First-principles data

r²SCAN+rVV10 run on OH/H-terminated Si(100)-(2×1) (one of each per dimer, all OH on the same side of the dimer row), gain peak (mostly the wag of CH2 bonded to C and N) in the infrared difference spectrum (after less before, reacting groups only, field normal to the surface, 20 cm-1 line width) of the step O-H* + Hf(NEtMe)4 → O-Hf(NEtMe)3* + HNEtMe, cell covering 1.2 square nanometres (remark: the product may have lower forms) finished: harmonic frequency = 1374 cm⁻¹
PBEsol on rescaled r²SCAN geometries run on Al3Hf (space group I4/mmm), free-standing 0.48 nm diameter [110] nanowire, D022 structure, 6 atoms per repeat, as Al4Hf2 (remark: partly reconstructed from the ideal cut) finished: maximum magnetic moment per atomic site = 0.36 μB, min. on-site moment μ_min (negative if antiparallel to μ_max) = -0.01 μB, Σμ_i over all atoms in the 6-atom cell = 0.74 μB